r2SCAN+rVV10 shifted to the HSE06 gap predicts that Cs2HfCl5F in I4mm has an ordinary refractive index at 589 nm of 1.74 and a refractive index nc at 589 nm of 1.70.
HSE gives PbAsO2F in Cmcm a computed direct band gap of 3.23 eV, a computed band gap with SOC of 2.96 eV and a computed Eg^dir (with SOC) of 2.96 eV.
r²SCAN predicts that Ni6IrPd in P4/mmm has a ρλ along the worst axis of 9.05 ×10⁻¹⁶ Ω m² and a charge-current spin polarization Pj of 43 %.
r²SCAN gives YRuAl3 in Pm-3m an electronic DOS at the Fermi energy of 0.35 per eV per atom.
r2SCAN shifted to the HSE06 gap+SOC gives NaPbAlF6 in P-31c a direct-transition absorption onset at α = 1 × 10⁴ cm⁻¹ of 6.10 eV, a computed absorption edge offset above Eg of 0.01 eV, a direct-transition absorption onset at α = 10 × 10⁴ cm⁻¹ of 6.33 eV, an α at 589 nm (direct transitions only) of 0.00 per μm and a η_max of an ideal 0.5 μm thick solar cell (direct transitions only) of 0.0 %.
r2SCAN+rVV10 gives Tl2PbHgCl6 in R3 an electric field gradient Vzz at Pb of 5.73 ×10²¹ V/m² and an asymmetry parameter of the electric field gradient at Pb of 0.00.
r²SCAN gives YTa2Ga4 in I4/mmm a ρλ along the worst axis of 21.7 ×10⁻¹⁶ Ω m².
r2SCAN+rVV10 shifted to the HSE06 gap gives Rb2La2PaSe6 in C2/m an index of refraction at 589 nm for light polarized perpendicular to the ab-plane of 2.10, a refractive index nb at 589 nm of 2.37 and a RI at 589 nm (along a) of 2.38.
r²SCAN gives Sr2TiSnO6 in C2/m a hole effective mass along the b axis of 1.2 m₀, a hole effective mass along the c axis of 1.3 m₀ and an effective hole mass mh along the reciprocal axis a* of 12 m₀.
HSE predicts that Na5SiP3 in P21/c has a computed direct band gap of 2.09 eV and a computed band gap with SOC of 2.03 eV.
r2SCAN+rVV10 gives C12H16CdK2N12O16 in C2/m a me* (DOS) of 4.9 m₀, an effective conduction band density of states (300 K) of 2.7e+20 cm⁻³, an E_CB2 − E_CB1 of 0.02 eV, a hole effective mass mh* of 19 m₀, a m*_DOS,h of 15 m₀ and a valence band effective density of states Nv at 300 K of 1.5e+21 cm⁻³.
r²SCAN predicts that Sc4MgZn3 in P4/mmm has a stiffness coefficient c11 of 110 GPa, a stiffness coefficient c12 of 49.4 GPa, a stiffness coefficient c13 of 56.6 GPa, a stiffness coefficient c33 of 83.2 GPa, a stiffness coefficient c44 of 70.2 GPa and a stiffness coefficient c66 of 54.7 GPa.
r2SCAN+rVV10 predicts that Ac2NI3 in C2/m has a mean atoms-in-molecules (AIM) basin volume for Ac of 25.9 Å³, a mean atoms-in-molecules (AIM) basin volume for N of 21.1 Å³ and a mean atoms-in-molecules (AIM) basin volume for I of 47.8 Å³.
r²SCAN predicts that LaRhGa4Ge2 in P4/mmm has a reflectance at 450 nm of 54 %, a reflectance at 550 nm of 55 %, a reflectance at 633 nm of 60 % and a reflectance at 650 nm of 60 %.
r2SCAN+rVV10 predicts that MnAl2Te4 in I-42m has a number of electrons in occupied 3d states per Mn atom of 5.4, a VBM-referenced center of mass of the occupied Mn 3d partial DOS of -3.05 eV, a number of electrons in occupied 3p states per Al atom of 1.8, a number of electrons in occupied 5s states per Te atom of 1.7, a VBM-referenced center of mass of the occupied Te 5s partial DOS of -10.94 eV and a number of electrons in occupied 5p states per Te atom of 4.5.
r2SCAN shifted to the HSE06 gap predicts that SrCaTiO4 in I4mm has an ordinary refractive index at 589 nm of 2.11 and a refractive index nc at 589 nm of 2.14.
r2SCAN+rVV10 predicts that Bi2AsSe in R-3m has a shear modulus G of 13.6 GPa, a Young's modulus of 38.2 GPa, a Poisson ratio of 0.41, a ρ_calc of 8.75 g cm⁻³, a bulk modulus −V(∂P/∂V) of 66.1 GPa and a universal anisotropic index of 92.
r²SCAN predicts that CaIrInGa in C2/m has a shear modulus G of 26.6 GPa, a Young's modulus of 71.0 GPa, a Poisson ratio of 0.33, a ρ_calc of 8.28 g cm⁻³, a bulk modulus −V(∂P/∂V) of 69.2 GPa and a universal anisotropic index of 4.0.
r²SCAN gives Mg14InBi in P-6m2 a real part of the dielectric function at 633 nm of -32 and an imaginary dielectric function ε2(633 nm) of 18.
HSE gives CoV2Te6 in C2/m a computed band gap of 0.00 eV.
r²SCAN predicts that ZnInGa4 in C2/m has a plasma energy ħω_p of 6.81 eV, an rms electron group velocity at EF of 9.90 ×10⁵ m/s, a ρ0 × λ of 11.2 ×10⁻¹⁶ Ω m², a lowest Drude plasma frequency of 6.02 eV, an ωp,max of 7.94 eV and a resistivity scaling figure of merit ρλ for the best axis of 8.68 ×10⁻¹⁶ Ω m².
r²SCAN predicts that SrNb2O6 in Pbam has a mean net atomic charge of Sr from Bader analysis of 1.70 e, a mean net atomic charge of Nb from Bader analysis of 2.86 e and a mean net atomic charge of O from Bader analysis of -1.24 e.
r²SCAN gives La2Rh2Au3 in C2/m a stiffness coefficient c11 of 146 GPa, a stiffness coefficient c12 of 86.5 GPa, a stiffness coefficient c13 of 93.3 GPa, a stiffness coefficient c22 of 128 GPa, a stiffness coefficient c23 of 88.8 GPa and a stiffness coefficient c33 of 125 GPa.
r²SCAN predicts that Nb2MoGa2 in P4/mbm has an absorption cross section per unit volume of a small sphere in water from 400 to 700 nm of 11 μm²/μm³ and an absorption cross section per unit volume of a small sphere in water from 700 to 1350 nm of 4.9 μm²/μm³.